rhombohedral BaTiO3, F dopant on an O site
functional: r2SCAN with HSE06 band edges
remark: a further charge may be stable; this method missed its lab check
max. stable charge state q: 1 e
lowest stable charge state: 0.00 e

gamma-InSe (space group R3m), N interstitial
functional: HSE06
remark: a lower state may be missing; a charge may not be stable; this method missed its lab check
max. stable charge state q: 1 e